dried amorphous SiO2, with strained, exposed Si and 1.4 free OH per nm², O atom (in C2H5O; bonded to C, and to Si of the surface) of reacted Si(OEt)4 (split into C6H15O3Si (on O) and C2H5O (on Si)), coverage 0.69 per nm²; r2SCAN on r2SCAN+rVV10 geometries (remark: one small patch, and a learned potential made the glass; the surface is metastable, as it has a lower form; other products may be lower); Q_Bader of O (ground state) -1.40 e; O Bader charge (core-hole state, incl. hole charge) -0.80 e; number of electrons gained by the adsorbate on core-hole formation from Bader analysis, which overestimates the charge transfer 0.15